Compound; System; Method; Remark; Energy of the heaped or upright form less the flat-lying form [eV]
a 4-atom Pt cluster on bare α-Al2O3(0001); unreacted with the surface; HSE06+D3(BJ)//r²SCAN+rVV10; "the same calculation in r2SCAN+rVV10 missed its lab check; the flat form isn't level"; 0.49
Ta 4-atom cluster on α-cristobalite SiO2(101) with 4.9 F per square nanometre; before reaction with the surface; PBEsol; "the same calculation in r2SCAN+rVV10 missed its lab check; rests on an intact structure that is metastable against reacting with the surface"; -1.03
4-atom nickel cluster on an unsupported MoS2 monolayer with one out of 16 upper-layer S atoms missing; before reaction with the surface; r²SCAN+rVV10; this method missed its lab check; -0.11
Bi_6 cluster on bare TaN(100) with a distorted cubic structure of the substrate; before reaction with the surface; RPBE; "the same calculation in r2SCAN+rVV10 missed its lab check; a larger cell may hold a lower, longer shape; a soft, vacancy-free slab, unlike the real crystal"; 0.75
a 5-atom Ti cluster on bare TiN(111), ending in Ti; unreacted with the surface; RPBE; "the same calculation in r2SCAN+rVV10 missed its lab check; the slab's magnetism may be an artefact"; 1.39
4-atom Au cluster on a single sheet of h-BN; before reaction with the surface; RPA@PBEsol//r²SCAN+rVV10; "the flat form may be barely stable, or a saddle; not checked against measurements; its convergence wasn't tested"; -0.48
3-atom antimony nucleus on the surface of monolayer WS2; before reaction with the surface; PBEsol; "the same calculation in r2SCAN+rVV10 missed its lab check; a much lower form may have been missed; the heaped form may be barely stable, or a saddle"; 1.22
a 5-atom Ru cluster on monolayer WSe2; unreacted with the surface; rev-vdW-DF2; the same calculation in r2SCAN+rVV10 missed its lab check; -1.70
Pt 5-mer on Si(111) with a complete CH3 termination of one CH3 on every top Si atom; before reaction with the surface; r²SCAN+rVV10; "this method missed its lab check; a larger cell may hold a lower, longer shape; rests on an intact structure that is metastable against reacting with the surface; the flat form may be barely stable, or a saddle"; -0.86
Cu_5 cluster adsorbed on Cu(100); before reaction with the surface; r²SCAN+rVV10; "this method missed its lab check; a larger cell may hold a lower, longer shape"; 0.59
Au_n (n = 2) on O-precovered Ru(0001) (¼ ML O in hcp hollows, 2×2 periodicity); before reaction with the surface; r²SCAN+rVV10; "this method missed its lab check; the slab's magnetism may be an artefact"; 1.27
Ta_2 cluster on a 1T-HfS2 monolayer; before reaction with the surface; HSE06+D3(BJ)//r²SCAN+rVV10; "the same calculation in r2SCAN+rVV10 missed its lab check; rests on an intact structure that is metastable against reacting with the surface; the program warned about an electronic state"; 1.36